compound, system, theory, remark, length of the shortest Ga–S bond at the 4-coordinated Ga site [Å], longest Ga–S bond length (4-fold coordinated Ga) [Å], length of the shortest Ga–S bond at the 6-coordinated Ga site [Å], longest Ga–S bond length (6-fold coordinated Ga) [Å]
single layer of Ga2S3 adopting an α-In2Se3-type lattice, "biaxial strain ε = -1%, relaxation started from a polar configuration, tetrahedrally coordinated metal below and octahedrally coordinated metal above", r2SCAN+rVV10, not checked against measurements, 2.19, 2.31, 2.35, 2.57